Simulation summary

As measured, PbS (Fm-3m) has an ionisation energy of 5 eV (photoemission threshold). Within LDA, the (001) surface of rock-salt PbS (space group Fm-3m) (8.8 Å film) is found to have a valence band maximum below the vacuum level of 4.58 eV.
Experiment gives CdF2 (Fm-3m) an ionisation energy of 11.7 eV (photoemission threshold, UPS). cubic CdF₂(110) (15.2 Å thick film) was studied in PBE0@PBE, where its valence band maximum below the vacuum level equals 9.44 eV.
Within HSE06@PBE, LuF₃(112̄0) (space group P3̄m1, #164) (5.8 Å thick film) is found to have a valence band maximum below the vacuum level of 10.53 eV.
A 2D form of SnSSe (space group P6₃mc, #186) (2L) was studied in r²SCAN+D3(BJ) (remark: doubtful), where its valence band maximum below the vacuum level equals 6.66 eV.
Al₂NP(112̄0) (space group R3m, #160) (5.2 Å thick film) was studied in r2SCAN, where its valence band maximum below the vacuum level equals 5.40 eV.
Within PBE+D3(BJ), a 2D form of AlGaTe₂ (space group P3m1, #156) (2L) (remark: doubtful) is found to have a valence band maximum below the vacuum level of 4.65 eV.
Within LDA, a film with its surfaces parallel to the (110) planes of AlAs (roughly 12 angstroms thick) is found to have a valence band maximum below the vacuum level of 5.52 eV.
A 2D form of ZnPS₃ (space group C2/m, #12) (3L) was studied in r²SCAN+D3(BJ), where its valence band maximum below the vacuum level equals 6.29 eV.